DFT results

- SnHg3S4 (space group Fmm2): HSE06 computed VBM–CBM gap 1.17 eV
- Cd3SnTe3S (space group Cm): PBEsol volume 29.3 Å3/atom
- Co1 Ir1 Ti8 (space group P2_1/m), +2.25% shear strain between [001] and [100]: r2SCAN computed VBM–CBM gap 0.00 eV
- Al3 Au2 Hf1 Pt1 Zr2 (space group Amm2), -3% biaxial strain in the (001) plane: SevenNet-0 (machine-learned potential) E_strained − E_unstrained 8.738 meV/atom, average of the two in-plane principal stresses (tension taken as positive) -2.332 GPa
- Co1 Cu4 Pd1 Zn6 (space group I4/mmm): HSE06 volume 13.0 Å3/atom
- Bi1 F6 Mg1 (space group C2/m): r2SCAN+D4 average DOS within approximately ±0.2 eV of the Fermi level 0.529 states/eV per atom
- Fe1 Ni4 V1 (space group Cmmm): LDA average DOS within approximately ±0.4 eV of the Fermi level 1.150 states/eV per atom, largest local magnetic moment (spin contribution) 1.346 μB
- C8H16N2O8S2 (space group P-1), -1% uniaxial strain along [001]: HSE06+D3 maximum first-shell bond length around sulfur 1.336 angstrom